[the study of adsorption in HSE06+D4 (starting from r2SCAN's structures)] MgSc2O4 (space group Fd-3m), (100) surface: adsorption energy of F by HSE06+D4 = 1.008 eV
[the study of adsorption in HSE06+D4 (starting from r2SCAN's structures)] Ca2ZrO4 (space group Pbam), (010) surface: adsorption energy of F by HSE06+D4 = 0.889 eV
[the study of adsorption in HSE06+D4 (starting from r2SCAN's structures)] YScO₂(O₂) (space group Cm), (010) surface: adsorption energy of F by HSE06+D4 = -0.165 eV
[the study of adsorption in HSE06+D4 (starting from r2SCAN's structures)] rock-salt BaO(100) (space group Fm3̄m): adsorption energy of F by HSE06+D4 = 0.575 eV
[the study of adsorption in HSE06+D4 (starting from r2SCAN's structures)] MgZr₂O₅(110) (space group Cmcm): adsorption energy of F by HSE06+D4 = 1.202 eV
[the study of adsorption in HSE06+D4 (starting from r2SCAN's structures)] SrCa₃Hf₄O₁₂(100) (space group Pm) (remark: on one of two sides that nearly tie): adsorption energy of F by HSE06+D4 = 0.611 eV